{"compound": "trigonal HfTiNbN3", "space_group": "No. 156", "system": "(11-20) surface plane, 7.7 Å thick", "method": "r²SCAN", "WF [eV]": 3.22}
{"compound": "rhombohedral Ti2RhNiSb2", "space_group": "No. 160", "system": "neutral Ni vacancy, 24-atom cell, chemical potentials of the pure elements", "method": "SevenNet-0 (machine-learned potential)", "formation enthalpy [eV]": 1.16}
{"compound": "monoclinic Ca2LaYGa4Si3Ge", "space_group": "No. 8", "method": "MACE-MPA-0 (machine-learned potential)", "bulk modulus B [GPa]": 59}
{"compound": "FeB-type LaSi", "space_group": "Pnma", "system": "(001) surface, 12.0 Å film", "method": "r²SCAN", "density of electronic states g(E) within roughly 0.2 eV on either side of the Fermi level [states/eV per atom]": 0.826}
{"compound": "orthorhombic ScZnSn", "space_group": "No. 62", "system": "(010) surface plane, 6.4 Å thick", "method": "HSE", "WF [eV]": 4.06}
{"compound": "Y4IrAg3", "space_group": "P4/mmm", "system": "(110) surface, 7.4 Å film", "method": "HSE", "density of electronic states g(E) within roughly 0.2 eV on either side of the Fermi level [states/eV per atom]": 0.634}
{"compound": "hexagonal Co2Al5", "space_group": "No. 194", "system": "Pb substituting for Al (next to 6 Al and 6 Co), substituted fraction x = 1/20", "method": "GGA-PBEsol", "density of electronic states g(E) within roughly 0.4 eV on either side of the Fermi level [states/eV per atom]": 0.315}
{"compound": "trigonal HfZrTiS6", "space_group": "No. 156", "method": "optB86b-vdW", "calculated largest energy gap near the Fermi level [eV]": 0.392, "calculated HOMO-LUMO gap [eV]": 0.392}